{"compound": "AgCuCr2O4", "space_group": "P-6m2", "method": "r²SCAN+U", "bulk over shear modulus": 3.21, "longitudinal sound speed [km/s]": 6.17, "transverse sound speed [km/s]": 2.90, "mean sound speed [km/s]": 3.26, "Debye temperature [K]": 431, "minimum lattice thermal conductivity [W/(m K)]": 1.3}
{"compound": "ordered ThSb0.8As0.2", "space_group": "R-3m", "method": "r²SCAN+rVV10", "mean Bader basin volume (Th) [Å³]": 25.3, "mean Bader basin volume (Sb) [Å³]": 38.0, "mean Bader basin volume (As) [Å³]": 30.9}